Task: estimate the optB88-vdW result for tetragonal AuIrSn4 in No. 123.
Answer: N(E) within ~0.4 eV of E_F 0.460 states/eV per atom